DFT results

According to r2SCAN, Ti6Ni5Ga (space group P-1, no. 2) has a shortest Ti–Ni distance of 2.38 angstrom and a shortest Ti–Ga distance of 2.65 angstrom. According to r2SCAN, ZrCoAs2 (space group P4/nmm) has a shortest Co–As distance of 2.34 angstrom, a minimum As–As interatomic distance of 2.71 angstrom and a shortest Zr–As distance of 2.87 angstrom. At the r2SCAN+rVV10 level, CsSc2Cl7 (space group P2_1/m, no. 11) shows a shortest Sc–Cl distance of 2.33 angstrom and a shortest Cs–Cl distance of 3.57 angstrom. At the r2SCAN level, Ta3Mo7 (space group C2/m, no. 12) shows a minimum Mo–Mo interatomic distance of 2.75 angstrom and a shortest Ta–Mo distance of 2.76 angstrom.